Simulation summary

Within DFT (PBEsol), a neutral Ga vacancy in Ba3Ga2 (P4/mbm) (40-atom cell, Ba-rich) is found to have an E_f of 0.06 eV.
A neutral Zr interstitial in Zr6Al2P (P-62m) (27-atom cell, from the pure elements) was studied in DFT (r2SCAN), where its E_f equals 2.47 eV.
A neutral In antisite on the Sb site (InSb) (site 2 of 2) in triclinic In4AsSb3 (#2) (32-atom simulation cell, with respect to the elemental phases) was studied in SevenNet-l3i5 (machine-learned potential) (remark: doubtful), where its E_f equals -0.39 eV.
Within DFT (r2SCAN), a neutral B interstitial in TaNb6C3N4 (Cm) (42-atom cell, from the pure elements) is found to have an E_f of -1.90 eV.
Within DFT (PBEsol), a neutral Zn antisite on the Y site (ZnY) in trigonal intermetallic Mg3Y3IrZn2 (#157) (27-atom simulation cell, with respect to the elemental phases) is found to have an E_f of 1.29 eV.
A neutral C interstitial in Ti2CGe (R-3m) (28-atom cell, from the pure elements) was studied in DFT (LDA) (remark: doubtful: it includes the strain energy of another functional's geometry), where its E_f equals 1.45 eV.
Within hybrid DFT (HSE06), a neutral Si vacancy (site 5 of 6) in Si2CGe (Pmm2) (48-atom cell, from the pure elements) (remark: doubtful: it includes the strain energy of another functional's geometry) is found to have an E_f of -0.36 eV.
A neutral In interstitial in La3RhPt2In3 (P31m) (27-atom cell, from the pure elements) was studied in hybrid DFT (HSE06) (remark: doubtful: it includes the strain energy of another functional's geometry), where its E_f equals 2.18 eV.